1. orthorhombic SrMgAuZn₂ (Imm2): r²SCAN (remark: metallic, and in good metals electrons carry most of the heat) K/G 2.62, longitudinal wave velocity 3.53 km/s, transverse speed of sound 1.77 km/s, v_m 1.99 km/s, Θ_D 212 K, κ_min 0.50 W m-1 K-1
2. tetragonal Ba₂Pt₄InSn₃ (P-4m2): r²SCAN EFG tensor eigenvalue V_zz for Ba 1.79 ×10²¹ V/m², Ba-site field-gradient asymmetry parameter 0.72, magnitude of the Ba quadrupole coupling constant 10.2 MHz, max. NQR freq. (Ba) 5.53 MHz, EFG tensor eigenvalue V_zz for In 1.15 ×10²¹ V/m², In-site field-gradient asymmetry parameter 0.00
3. LiAlO2 (P41212): r²SCAN K/G 1.84, longitudinal wave velocity 8.12 km/s, transverse speed of sound 4.56 km/s, v_m 5.07 km/s, Θ_D 692 K, κ_min 2.0 W m-1 K-1; vs experimental value: LiAlO2 (phase not stated): Debye temperature = 676 K (calorimetric, low-temperature heat capacity)
4. ScTaAl (P4/nmm): r²SCAN magnitude of the Ta quadrupole coupling constant 220 MHz, max. NQR freq. (Ta) 47.2 MHz, EFG tensor eigenvalue V_zz for Al -1.27 ×10²¹ V/m², Al-site field-gradient asymmetry parameter 0.00, magnitude of the Al quadrupole coupling constant 4.49 MHz, max. NQR freq. (Al) 1.35 MHz